Computed values

rev-vdW-DF2 predicts that the N/Ti-terminated TiN(100) surface with adsorbed Ti(CH₃CH(CH₃)O) has a net Bader charge on the adsorbate of 0.19 e, a work function change on adsorption (one adsorbate per 1.07 nm²) of -0.21 eV and a highest harmonic wavenumber of the adsorbate of 3010 cm-1. HISS + transition-state theory with a kT/h prefactor predicts that an O vacancy near the interface of nitrided SiO2 on Si(001) (0.2 Å into the amorphous SiO2 from interface 1, total charge 0, reaction: Si-Si + H2 → Si-H + H-Si) (remark: one path at one site in one model; an end point may not be fully relaxed; more than one step, with one saddle converged; not checked against measurements) has a log10 of the zero-point-corrected reverse rate per second (at 125 °C) of -11.8 and a log10 of the zero-point-corrected reverse rate per second (at 400 °C) of -1.5. r²SCAN+rVV10 gives 12.5 cat% La-doped t-ZrO₂ (P42/nmc) with charge-compensating vacancies on 3.12% of the oxygen sites and dopants filling, one after another, neighboring cation layers normal to the polar-phase b axis (stress-free, Zr28La4O62 cell) (remark: the tetragonal cell is distorted, and is tetragonal only on average) a mean Bader charge of La of 2.15 e, a mean Bader charge of Zr of 2.68 e and a mean Bader charge of O of -1.35 e. one-shot HSE06 on r²SCAN+rVV10 orbitals and geometries gives a Pca2_1 HfO₂ (111) slab in vacuum (8 cation layers) (polar axis c, with 4 H2O taken up on each face per 45 Å² cell) (remark: not checked against measurements) an energy of the crystal that it was cut from relative to the bulk monoclinic (P21/c) phase of 71.9 meV per cation.